DFT results

With r2SCAN, we obtain for Y3Mg2CrS8 [R-3m] a formation energy from the elements of -1.90 eV per atom.
With r2SCAN, we obtain for SrScPt2In [I-4m2] a formation energy from the elements of -1.00 eV per atom.
With r2SCAN, we obtain for tetragonal YPt$_{2}$Cu$_{2}$ [I4/mmm, #139] a formation energy from the elements of -0.64 eV per atom.
Calculations on tetragonal ScTi$_{4}$In$_{5}$ [P4/mmm, #123] with r2SCAN yield a formation energy from the elements of -0.31 eV per atom.
With r2SCAN, we obtain for tetragonal Nb$_{4}$WGe$_{3}$ [I4/mcm, #140] a formation energy from the elements of -0.45 eV per atom.
With r2SCAN, we obtain for trigonal ordered BaHg$_{0.5}$Zn$_{0.5}$OSe [P3m1, #156] a formation energy from the elements of -1.77 eV per atom.
With r2SCAN, we obtain for orthorhombic SrCa$_{6}$Mg$_{6}$ [Immm, #71] a formation energy from the elements of -0.04 eV per atom.
With r2SCAN+rVV10, we obtain for tetragonal Ag$_{6}$CdTe$_{4}$ [I-42m, #121] a formation energy from the elements of -0.12 eV per atom.
With r2SCAN+U+rVV10, we obtain for monoclinic CsAgCo$_{2}$Cl$_{6}$ [C2/c, #15] a formation energy from the elements of -1.19 eV per atom.
Calculations on PbCd2F6 [C2/m] with r2SCAN yield a formation energy from the elements of -2.45 eV per atom.
With r2SCAN, we obtain for orthorhombic RhPt$_{3}$ [Cmmm, #65] a formation energy from the elements of -0.01 eV per atom.
Calculations on monoclinic CeCmCl$_{5}$ [P2$_{1}$/m, #11] with r2SCAN+U yield a formation energy from the elements of -2.51 eV per atom.
Calculations on tetragonal Cs$_{3}$PdF$_{5}$ [P4/mbm, #127] with r2SCAN yield a formation energy from the elements of -2.49 eV per atom.
Calculations on orthorhombic Mn$_{5}$Ga$_{3}$Ge$_{2}$ [Cmcm, #63] with r2SCAN yield a formation energy from the elements of -0.12 eV per atom.
With r2SCAN+rVV10, we obtain for monoclinic Cs$_{3}$PrTm$_{2}$Se$_{6}$ [C2/m, #12] a formation energy from the elements of -2.02 eV per atom.
Calculations on orthorhombic FrAgS [Cmcm, #63] with r2SCAN+rVV10 yield a formation energy from the elements of -0.76 eV per atom.